Ti8C [Fm-3m]
functional: r²SCAN
highest magnetic moment on any atom: 0.74 Bohr magnetons
saturation magnetisation μ_0M_s: 0.00 T
magnitude of the spin polarisation of the Fermi-level density of states: 0.00 %
ferromagnetic stabilization energy relative to the lowest competing magnetic order: -14 meV per magnetic atom

tetragonal Hf2GeO2 [I4/mmm, tetragonal]
functional: r²SCAN
highest magnetic moment on any atom: 0.05 Bohr magnetons
saturation magnetisation μ_0M_s: 0.05 T
magnitude of the spin polarisation of the Fermi-level density of states: 15 %

rhombohedral La4Ti2TcO12 [R-3, rhombohedral]
functional: r2SCAN+U
highest magnetic moment on any atom: 1.63 Bohr magnetons
saturation magnetisation μ_0M_s: 0.00 T
ferromagnetic stabilization energy relative to the lowest competing magnetic order: -13 meV per magnetic atom

Na4YTi3Se8 [R-3m]
functional: r²SCAN
remark: the magnetic order is undecided
highest magnetic moment on any atom: 0.88 Bohr magnetons
saturation magnetisation μ_0M_s: 0.10 T
ferromagnetic stabilization energy relative to the lowest competing magnetic order: 0.0 meV per magnetic atom

trigonal Mg9CoPd2Au6 [P-31m, trigonal]
functional: r²SCAN
highest magnetic moment on any atom: 1.81 Bohr magnetons
saturation magnetisation μ_0M_s: 0.07 T
magnitude of the spin polarisation of the Fermi-level density of states: 1 %
ferromagnetic stabilization energy relative to the lowest competing magnetic order: 16 meV per magnetic atom

CrFeAl2 [Fm-3m]
functional: r²SCAN
highest magnetic moment on any atom: 3.03 Bohr magnetons
saturation magnetisation μ_0M_s: 0.74 T
magnitude of the spin polarisation of the Fermi-level density of states: 37 %
ferromagnetic stabilization energy relative to the lowest competing magnetic order: 201 meV per magnetic atom

Cu3ZnSi4O12 [Pmn21]
functional: r2SCAN+U
remark: the magnetic order is undecided
highest magnetic moment on any atom: 0.74 Bohr magnetons
saturation magnetisation μ_0M_s: 0.05 T
ferromagnetic stabilization energy relative to the lowest competing magnetic order: -1 meV per magnetic atom

monoclinic ThFeC2 [Cc, monoclinic]
functional: r²SCAN
highest magnetic moment on any atom: 1.27 Bohr magnetons
saturation magnetisation μ_0M_s: 0.00 T
ferromagnetic stabilization energy relative to the lowest competing magnetic order: -83.7 meV per magnetic atom

monoclinic Ru2VO6 [P21/c, monoclinic]
functional: r2SCAN+U
remark: the magnetic order is undecided
highest magnetic moment on any atom: 0.88 Bohr magnetons
saturation magnetisation μ_0M_s: 0.12 T
magnitude of the spin polarisation of the Fermi-level density of states: 5 %
ferromagnetic stabilization energy relative to the lowest competing magnetic order: -36 meV per magnetic atom

orthorhombic GeRuO3 [Pmn21, orthorhombic]
functional: r²SCAN
highest magnetic moment on any atom: 0.90 Bohr magnetons
saturation magnetisation μ_0M_s: 0.01 T
magnitude of the spin polarisation of the Fermi-level density of states: 1 %
ferromagnetic stabilization energy relative to the lowest competing magnetic order: -29 meV per magnetic atom

monoclinic Fe19Ga9O40 [C2, monoclinic]
functional: r2SCAN+U
highest magnetic moment on any atom: 3.95 Bohr magnetons
saturation magnetisation μ_0M_s: 0.97 T
ferromagnetic stabilization energy relative to the lowest competing magnetic order: -101.9 meV per magnetic atom

Co2Ni4B [P21/c]
functional: r²SCAN
remark: the magnetic order is undecided
highest magnetic moment on any atom: 2.01 Bohr magnetons
saturation magnetisation μ_0M_s: 0.77 T
magnitude of the spin polarisation of the Fermi-level density of states: 44 %
ferromagnetic stabilization energy relative to the lowest competing magnetic order: 0.0 meV per magnetic atom

orthorhombic Zr3PtB3 [Cmcm, orthorhombic]
functional: r²SCAN
remark: the magnetic order is undecided
highest magnetic moment on any atom: 0.14 Bohr magnetons
saturation magnetisation μ_0M_s: 0.01 T
magnitude of the spin polarisation of the Fermi-level density of states: 3 %
ferromagnetic stabilization energy relative to the lowest competing magnetic order: 3 meV per magnetic atom

hexagonal MoBr3 (molybdenum tribromide) [P-62m, hexagonal]
functional: r2SCAN+rVV10
highest magnetic moment on any atom: 1.88 Bohr magnetons
saturation magnetisation μ_0M_s: 0.00 T
ferromagnetic stabilization energy relative to the lowest competing magnetic order: -119.3 meV per magnetic atom

orthorhombic V2FeIr [Ama2, orthorhombic]
functional: r²SCAN
highest magnetic moment on any atom: 2.64 Bohr magnetons
saturation magnetisation μ_0M_s: 0.34 T
magnitude of the spin polarisation of the Fermi-level density of states: 27 %

monoclinic FeHfZrS5 [P21/c, monoclinic]
functional: HSE06+D3
highest magnetic moment on any atom: 3.26 Bohr magnetons
saturation magnetisation μ_0M_s: 0.00 T

Ag2AuF6 [P42/m]
functional: r²SCAN
highest magnetic moment on any atom: 0.46 Bohr magnetons
saturation magnetisation μ_0M_s: 0.00 T
ferromagnetic stabilization energy relative to the lowest competing magnetic order: -23 meV per magnetic atom

tetragonal CaTi2Te5 [P4/mmm, tetragonal]
functional: r²SCAN
remark: the magnetic order is undecided
highest magnetic moment on any atom: 0.94 Bohr magnetons
saturation magnetisation μ_0M_s: 0.11 T
magnitude of the spin polarisation of the Fermi-level density of states: 32 %
ferromagnetic stabilization energy relative to the lowest competing magnetic order: 3 meV per magnetic atom

monoclinic Y3O5 [C2, monoclinic]
functional: r²SCAN
remark: the magnetic order is undecided
highest magnetic moment on any atom: 0.32 Bohr magnetons
saturation magnetisation μ_0M_s: 0.02 T
ferromagnetic stabilization energy relative to the lowest competing magnetic order: 0.0 meV per magnetic atom

rhombohedral Sm2Nb2O7 [R3m, rhombohedral]
functional: r²SCAN
remark: 4f moments left out; the magnetic order is undecided
highest magnetic moment on any atom: 0.30 Bohr magnetons
saturation magnetisation μ_0M_s: 0.00 T

monoclinic Ru2VO4F2 [C2/m, monoclinic]
functional: r2SCAN+U
highest magnetic moment on any atom: 1.57 Bohr magnetons
saturation magnetisation μ_0M_s: 0.00 T
ferromagnetic stabilization energy relative to the lowest competing magnetic order: -2 meV per magnetic atom

hexagonal ScTeI7 [P63/mmc, hexagonal]
functional: r2SCAN+rVV10
highest magnetic moment on any atom: 0.13 Bohr magnetons
saturation magnetisation μ_0M_s: 0.02 T
magnitude of the spin polarisation of the Fermi-level density of states: 49 %
ferromagnetic stabilization energy relative to the lowest competing magnetic order: 6 meV per magnetic atom

Ti2V3P5 [Cmcm]
functional: r2SCAN+rVV10
highest magnetic moment on any atom: 1.28 Bohr magnetons
ferromagnetic stabilization energy relative to the lowest competing magnetic order: -54 meV per magnetic atom

rhombohedral WMoO3 [R-3, rhombohedral]
functional: r2SCAN+U
highest magnetic moment on any atom: 1.67 Bohr magnetons
saturation magnetisation μ_0M_s: 0.00 T
ferromagnetic stabilization energy relative to the lowest competing magnetic order: -272 meV per magnetic atom